{"compound": "P42/nmc-phase ZrO2 with 6.25% Ce on the cation sublattice, dopants filling neighbouring cation planes one by one, the planes normal to the b axis of the polar phase", "system": "unstrained Zr30Ce2O64 supercell", "method": "r2SCAN+rVV10", "remark": "this method missed its lab check", "relative energy (polar Pca2_1 phase = 0) [meV per formula unit]": 17.8}
{"compound": "tetragonal ZrO2 (P42/nmc) with cation sites 12.5% occupied by Ta and 3.12% vacant as charge compensation", "system": "relaxed lattice parameters and positions (zero stress), one Zr27Ta4O64 SQS, no configurational averaging", "method": "r2SCAN+rVV10", "remark": "this method missed its lab check", "relative energy (polar Pca2_1 phase = 0) [meV per formula unit]": 21.5}
{"compound": "monoclinic (P21/c) ZrO2 with Te on 6.25% of the cation sites", "system": "stress-free, one quasi-random Zr30Te2O64 cell", "method": "PBEsol", "remark": "not checked against measurements", "relative energy (polar Pca2_1 phase = 0) [meV per formula unit]": -53.3}
{"compound": "antipolar Pbca phase of ZrO2 with 6.25% of the cations replaced by Y, another 6.25% by Ga and 3.12% of the O atoms removed for charge compensation", "system": "relaxed lattice parameters and positions (zero stress), one Zr28Y2Ga2O62 SQS, no configurational averaging", "method": "r2SCAN+rVV10", "remark": "not checked against measurements", "relative energy (polar Pca2_1 phase = 0) [meV per formula unit]": 2.9}
{"compound": "tin-doped ZrO2, antipolar orthorhombic phase (Pbca), dopant concentration 25% of cation sites", "system": "relaxed lattice parameters and positions (zero stress), one Zr24Sn8O64 SQS, no configurational averaging", "method": "HSE06 on r2SCAN+rVV10 geometries", "remark": "not checked against measurements", "relative energy (polar Pca2_1 phase = 0) [meV per formula unit]": 19.0}
{"compound": "monoclinic (P21/c) ZrO2 with Y on 12.5% of the cation sites and compensating vacancies on 3.12% of the O sites, with the dopants filling adjacent cation planes in turn, normal to the polar phase's a axis", "system": "unstrained Zr28Y4O62 supercell", "method": "PBEsol", "remark": "not checked against measurements; the polar phase is strongly distorted", "relative energy (polar Pca2_1 phase = 0) [meV per formula unit]": -29.6}
{"compound": "Hf0.5Zr0.5O2 with the monoclinic P21/c structure and dual cation substitution by Lu (12.5%) and Nb (12.5%)", "system": "relaxed lattice parameters and positions (zero stress), one Hf12Zr12Lu4Nb4O64 SQS, no configurational averaging", "method": "r2SCAN+rVV10", "remark": "not checked against measurements", "relative energy (polar Pca2_1 phase = 0) [meV per formula unit]": -27.1}
{"compound": "P42/nmc ZrO2 containing 6.25 cation% Y, 3.12 cation% Ti and compensating vacancies on 1.56% of O sites", "system": "relaxed lattice parameters and positions (zero stress), one Zr29Y2TiO63 SQS, no configurational averaging", "method": "r²SCAN", "remark": "the same calculation in r2SCAN+rVV10 missed its lab check", "relative energy (polar Pca2_1 phase = 0) [meV per formula unit]": -8.8}